Computed values

* Al6As3PSb2 (C2): PET-OMat-S (machine-learned potential) bulk modulus 62 GPa
* Sc$_{2}$AlN$_{3}$ (Cmc2$_{1}$, no. 36): PBEsol bulk modulus 170 GPa
* MnZnS2 (P4/mmm): LDA bulk modulus 89 GPa
* InSbSe$_{3}$ (R3m, no. 160): PET-OMAD-S+D3(BJ) (machine-learned potential) bulk modulus 49 GPa
* Mn3NiTi2O8 (R-3m): rigid-ion Morse (force field) (remark: not the ground state) bulk modulus 141 GPa
* Ti$_{6}$AlTlN$_{2}$ (Fm$\bar{3}$m, no. 225): PET-OMat-S (machine-learned potential) bulk modulus 148 GPa
* Pd$_{2}$Cu$_{3}$ (R$\bar{3}$m, no. 166): PET-OMat-S (machine-learned potential) bulk modulus 150 GPa
* ScGaO$_{3}$ (C2/m, no. 12): MACE-MPA-0 (machine-learned potential) bulk modulus 149 GPa